DFT (PBEsol) run on α-cristobalite SiO₂(101) surface with 4.9 single silanol groups per nm², band of the antisymmetric C-H stretch of CH3 bonded to N (the lower in wavenumber of 2 such; 6 modes per cell) at the reacting site after the step O-H* + HfCp(NMe2)3 → O-Hf(NMe2)3* + CpH, computational cell 1.6 nm² in area (remark: not checked against measurements; the product may have lower forms) finished: IR intensity per cell from the dynamic dipole normal to the surface = 51 km/mol
r2SCAN+rVV10 run on hydroxylated (1̄11) face of monoclinic-phase HfO₂ with singly coordinated OH at 2.3 nm⁻² and bridging OH at 2.3 nm⁻², band of the antisymmetric C-H stretch of CH3 bonded to C (3 modes per cell) at the reacting site after the step O-H* + GaEt3 → O-GaEt2* + C2H6, computational cell 1.3 nm² in area (remark: not checked against measurements; the product may have lower forms) finished: IR intensity per cell from the dynamic dipole normal to the surface = 48 km/mol
r2SCAN+rVV10 run on Rh(111) (clean), band of the skeletal bend at N bonded to two C and two Rh (mixed with the symmetric Rh-N stretch of N bonded to two C and two Rh; rock of CH3 bonded to N; the higher in wavenumber of 2 such; one mode per cell) at the reacting site before the step NMe2* + H* → HNMe2 (earlier: HNMe2 dissociates at a bond to H), computational cell 1.0 nm² in area (remark: not checked against measurements) finished: IR intensity per cell from the dynamic dipole normal to the surface = 0.0 km/mol
DFT (PBEsol) run on InP(110) (bare), band of the rock of CH3 bonded to Si (the 2nd highest in wavenumber of 4 such; 2 modes per cell) at the reacting site after the step SiMe3(NMe2) → SiMe3* + NMe2*, computational cell 1.5 nm² in area (remark: not checked against measurements; the product may have lower forms) finished: IR intensity per cell from the dynamic dipole normal to the surface = 44 km/mol
DFT (PBEsol) run on hydroxylated (0001) surface of α-Al₂O₃ at a bridging OH coverage of 15.3 nm⁻², band of the bend of OH bonded to two Al (the 4th highest in wavenumber of 4 such; one mode per cell) at the reacting site before the step Ru(chd)(CO)3 → Ru(chd)(CO)2* + CO (chd = 1,3-cyclohexadiene), computational cell 1.4 nm² in area (remark: not checked against measurements; less sure, as it couples to atoms that were held) finished: IR intensity per cell from the dynamic dipole normal to the surface = 7.3 km/mol
r2SCAN+rVV10 run on Ge(001)-2×1 with all other surface sites capped by H, band of the scissor of BH2 bonded to two Ge (one mode per cell) at the reacting site after the step B2H6(g) → BH3* + BH3(g) (at the two atoms of one dimer (bare Ge and bare Ge)), computational cell 2.6 nm² in area (remark: not checked against measurements; the product may have lower forms) finished: IR intensity per cell from the dynamic dipole normal to the surface = 28 km/mol
rev-vdW-DF2 run on clean Si(111)-2×2 with adatoms, band of the antisymmetric Ge-H stretch of GeH3 bonded to Si (2 modes per cell) at the reacting site after the step GeH4(g) → GeH3* + H* (at an adatom and the nearest rest atom (bare Si and bare Si)), 1.5 nm² cell (remark: not checked against measurements; the product may have lower forms) finished: IR intensity per cell from the dynamic dipole normal to the surface = 0.6 km/mol
rev-vdW-DF2 run on Ru(0001) (clean), band of the skeletal bend at CH bonded to two C and Ru (mixed with the bend of CH bonded to two C and Ru; the highest in wavenumber of 4 such; 2 modes per cell) at the reacting site after the step RuCp2 → C10H9Ru* + H* (RuCp2 dissociates at a C-H bond of a ring), computational cell 1.0 nm² in area (remark: not checked against measurements; the product may have lower forms) finished: IR intensity per cell from the dynamic dipole normal to the surface = 0.0 km/mol
DFT (PBEsol) run on β-Si₃N₄(0001) (NH₂: 6.0 nm⁻², NH: 6.0 nm⁻²), band of the skeletal bend at CH bonded to two C and Hf (the lower in wavenumber of 2 such; 2 modes per cell) at the reacting site after the step N-H* + HfCp(NMe2)3 → N-Hf(C5H5)(NMe2)2* + HNMe2, computational cell 1.5 nm² in area (remark: not checked against measurements; the product may have lower forms) finished: IR intensity per cell from the dynamic dipole normal to the surface = 0.6 km/mol
r2SCAN+rVV10 run on amorphous InGaZnO4 with 6.9 OH per nm², band of the Ga-O stretch of OH bonded to Ga (mixed with the bend of OH bonded to two Zn; the lower in wavenumber of 2 such; 2 modes per cell) at the reacting site before the step O-H* + AlMe3 → O-AlMe2* + CH4, 1.2 nm² cell (remark: not checked against measurements; one small patch, and a learned potential made the glass) finished: IR intensity per cell from the dynamic dipole normal to the surface = 30 km/mol
r2SCAN+rVV10 run on m-ZrO₂(1̄11) surface without adsorbates, band of the Hf-O stretch of O bonded to Hf and two Zr (mixed with the skeletal bend at Zr bonded to seven O; one mode per cell) at the reacting site after the step HfCl4 → HfCl3* + Cl*, computational cell 1.3 nm² in area (remark: not checked against measurements; the product may have lower forms) finished: IR intensity per cell from the dynamic dipole normal to the surface = 110 km/mol
DFT (PBEsol) run on Si₀.₅Ge₀.₅(100) in which the dimer Si carries OH and the dimer Ge carries H, alternating sides along the row, band of the Si-O stretch of OH bonded to Si (mixed with the bend of OH bonded to Si; motion of the slab's own bonds; the lower in wavenumber of 2 such; 3 modes per cell) at the reacting site before the step O-H* + HfCl4 → O-HfCl3* + HCl, computational cell 1.2 nm² in area (remark: not checked against measurements; one random arrangement of the alloy) finished: IR intensity per cell from the dynamic dipole normal to the surface = 220 km/mol
r2SCAN+rVV10 run on Mo(110) (clean), band of the C-H stretch of CH3 bonded to N (the higher in wavenumber of 2 such; 2 modes per cell) at the reacting site before the step NMe2* + H* → HNMe2 (earlier: HNMe2 dissociates at a bond to H), computational cell 1.1 nm² in area (remark: not checked against measurements) finished: IR intensity per cell from the dynamic dipole normal to the surface = 66 km/mol
DFT (PBEsol) run on otherwise H-terminated 3C-SiC(001)-(2×1), band of the Si-H stretch of SiH bonded to two C and Si (one mode per cell) beside the reacting site before the step C2H2(g) → C2H2* (at the two atoms of one dimer (bare Si and bare Si)), computational cell 1.5 nm² in area (remark: not checked against measurements; rough, from few k-points) finished: per-cell infrared absorption intensity summed over x and y in the surface plane = 48 km/mol
rev-vdW-DF2 run on Ir(111) (clean), band of the symmetric C-H stretch of CH2 bonded to two C (2 modes per cell) at the reacting site after the step Ru(EtCp)2 → C14H17Ru* + H* (Ru(EtCp)2 dissociates at a C-H bond of an ethyl's CH3), computational cell 1.0 nm² in area (remark: not checked against measurements; the product may have lower forms) finished: IR intensity per cell from the dynamic dipole normal to the surface = 4.1 km/mol
r2SCAN+rVV10 run on hydroxylated w-ZnO(0001) with a bridging OH density of 5.6 nm⁻², band of the Hf-O stretch of OH bonded to Hf and Zn (one mode per cell) at the reacting site after the step O-H* + HfCl4 → O-HfCl3* + HCl, computational cell 1.1 nm² in area (remark: not checked against measurements; the slab has an unscreened polarization field; the product may have lower forms) finished: IR intensity per cell from the dynamic dipole normal to the surface = 15 km/mol
DFT (PBEsol) run on hydroxylated MgO(111) surface (13.1 bridging OH/nm²), band of the bend of OH bonded to three Mg (the 2nd highest in wavenumber of 4 such; one mode per cell) at the reacting site after the step O-H* + Hf(NMe2)4 → O-Hf(NMe2)3* + HNMe2, computational cell 0.9 nm² in area (remark: not checked against measurements; the product may have lower forms) finished: IR intensity per cell from the dynamic dipole normal to the surface = 0.0 km/mol